Computed values

1. aqueous-phase rupture of the In–O linkage in In(OH)2(H2O)-OIn(OH)2(H2O), a cluster mimicking In2O3, by a pair of HF molecules, 3 further explicit waters, etchant at 1 mol/L, its parts already together, an alternative to the lowest path found, a path on which the metal first binds the new group: r2SCAN-D4/SMD//B3LYP-D4 (remark: this method missed its lab check; the metal has fewer neighbors than in many solids, so may react far more easily than its film; the metal may hold too few waters; ωB97M-V's barriers on metals are below measured ones; forms with a further bridge, which can be much lower, were left out) Gibbs energy barrier at 25 °C (largest rise from the reactants or any minimum reached first) 49.8 kJ/mol
2. Ga–N bond cleavage in Ga(OH)2(H2O)-NHGa(OH)2(H2O) (GaN cluster model) by acetic acid in aqueous solution, 3 further explicit waters, etchant at 1 mol/L, a path on which the metal first binds the new group: LC-ωPBE-D3(BJ)/SMD//B3LYP-D4 (remark: this method missed its lab check; the metal has fewer neighbors than in many solids, so may react far more easily than its film; the metal may hold too few waters; ωB97M-V's barriers on metals are below measured ones; forms with a further bridge, which can be much lower, were left out) Gibbs energy barrier at 25 °C (largest rise from the reactants or any minimum reached first) 58.1 kJ/mol, log10 of the Eyring rate per bond in s⁻¹ (25 °C, 1 mol/L of etchant) 2.6
3. Ge–Si bond cleavage in GeH2(OH)-SiH3 (a cluster model of SiGe) by NH2O⁻ in aqueous solution, 3 further explicit waters, etchant at 1 mol/L, associative path: ωB97M-V/C-PCM//B3LYP-D4 (remark: this method missed its lab check; ωB97M-V's barriers for Ge and SiGe are far above those from measured etch rates) Gibbs energy barrier at 25 °C (largest rise from the reactants or any minimum reached first) 73.9 kJ/mol, log10 of the Eyring rate per bond in s⁻¹ (25 °C, 1 mol/L of etchant) -0.2
4. the aqueous cleavage of the Ge-Ge bond of GeH(GeH3)2-GeH3 (a cluster model of germanium) by F⁻ with NH4⁺, 3 further explicit waters, etchant at 1 mol/L, its parts already together, an alternative to the lowest path found, direct path with no adduct: PBE0-D3(BJ)/SMD//B3LYP-D4 (remark: this method missed its lab check; a structure keeps a stray imaginary mode; ωB97M-V's barriers for Ge and SiGe are far above those from measured etch rates) Gibbs energy barrier at 25 °C (largest rise from the reactants or any minimum reached first) 167.9 kJ/mol
5. Si-Ge bond oxidation by H2O2 + NH3 in water (SiGe, cluster model SiH(GeH3)2-GeH3), 3 further explicit waters, etchant at 1 mol/L, its parts already together, multistep oxidation: LC-ωPBE-D3(BJ)/SMD//B3LYP-D4 (remark: this method missed its lab check; ωB97M-V's barriers for Ge and SiGe are far above those from measured etch rates) Gibbs energy barrier at 25 °C (largest rise from the reactants or any minimum reached first) 106.6 kJ/mol, log10 of the Eyring rate per bond in s⁻¹ (25 °C, 1 mol/L of preassociated etchant) -5.9
6. reaction in which H2O2 in water oxidizes the germanium–silicon bond of the SiGe model cluster GeH2F-SiH3, 3 further explicit waters, etchant at 1 mol/L, an alternative to the lowest path found, multistep oxidation: LC-ωPBE-D3(BJ)/SMD//B3LYP-D4 (remark: this method missed its lab check; ωB97M-V's barriers for Ge and SiGe are far above those from measured etch rates) Gibbs energy barrier at 25 °C (largest rise from the reactants or any minimum reached first) 137.8 kJ/mol
7. the aqueous cleavage of the Al-As bond of Al(OH)2(H2O)-AsH2 (a cluster model of AlAs) by OH⁻, 3 further explicit waters, etchant at 1 mol/L, hydrolysis: LC-ωPBE-D3(BJ)/SMD//B3LYP-D4 (remark: this method missed its lab check; the metal has fewer neighbors than in many solids, so may react far more easily than its film; the metal may hold too few waters; ωB97M-V's barriers on metals are below measured ones) Gibbs energy barrier at 25 °C (largest rise from the reactants or any minimum reached first) 27.7 kJ/mol, log10 of the Eyring rate per bond in s⁻¹ (25 °C, 1 mol/L of etchant) 7.9
8. acid hydrolysis of the Si–Cl bond in Si(SiH3)3–Cl (a cluster model of halogen-etched silicon) by H3O⁺ in aqueous solution, 2 further explicit waters, etchant at 1 mol/L, associative path: PBE0-D3(BJ)/SMD//B3LYP-D4 (remark: this method missed its lab check; rough, as its top isn't a saddle; probably too high, as the hydronium must stay beside the bond) Gibbs energy barrier at 25 °C (largest rise from the reactants or any minimum reached first) 84.2 kJ/mol, log10 of the Eyring rate per bond in s⁻¹ (25 °C, 1 mol/L of etchant) -2.0